formula, space group, system, theory, remark, result
Nd₂IrCu, "P2₁/m, monoclinic", -, DFT-r2SCAN, -, volume 23.3 Å3/atom
CeIrCd2, Cmcm, (010) surface, DFT-r2SCAN, "on (010), next to Cd and Ce", dissociation barrier of adsorbed N₂ (r2SCAN) 0.78 eV; dissociative adsorption barrier of gas-phase N₂ (r2SCAN) 0.49 eV; r²SCAN co-adsorption energy of adjacent N₂ fragments -1.12 eV; transition-state energy E_TS for dissociative adsorption of N₂ (r²SCAN) 0.489 eV
InMo₄O₆, "P4/mbm, tetragonal", -, DFT-HSE06, -, mass density 7.42 g cm⁻³
Hf₂CS MAX phase, -, (0001) surface plane, DFT-r2SCAN, -, adsorption energy of intact H₂O (r²SCAN) -1.49 eV
A15 Mo₃Ga, "Pm3̄n, cubic", (211) surface plane, DFT-r2SCAN, -, surface energy per unit area 2.89 J/m^2
ZnGa2SnAs4, I-42m, -, r2SCAN+rVV10, -, net magnetization 0.00 μ_B/atom
La₂Pd₃In₄, "Pnma, orthorhombic", "neutral La vacancy (VLa), lanthanum chemical potential at its upper limit", DFT-r2SCAN, -, formation enthalpy 3.37 eV
SrCoGa₄, "Pmma, orthorhombic", -, DFT-r2SCAN, -, formation energy from the elements -0.35 eV per atom
Ag₂Ga₂TeSe₃, "C2, monoclinic", -, HSE06+D3, -, computed direct band gap 1.46 eV; computed band gap with SOC 1.36 eV; mass density 5.93 g cm⁻³; signed distance to the hull of all other phases (positive above) 18 meV atom⁻¹
RhAg₂₄Sn₇, "Imm2, orthorhombic", -, DFT-r2SCAN, -, modulus of rigidity (G) 26 GPa; Young's modulus E 72 GPa
VW12Mo11O48, Cmmm, -, r2SCAN+U, -, bulk modulus B_0 234 GPa
ZrNbSb, "I4/mmm, tetragonal", face: (0 0 1), DFT-PBEsol, -, surface energy of the most stable (001) termination 1.11 J/m^2
ZrPd6Au, P4/mmm, -, DFT-r2SCAN, -, formation energy from the elements -0.50 eV per atom
Y₃SiN₂, "P6₃/mmc, hexagonal", (101̄1) surface plane, r2SCAN+rVV10, -, surface energy per unit area 1.51 J/m^2
Ni5Pd4, I4/mmm, (211) surface, DFT-r2SCAN, -, surface energy per unit area 1.86 J/m^2
Rh2FeSn, Fm-3m, -, DFT-r2SCAN, -, formation energy from the elements -0.33 eV per atom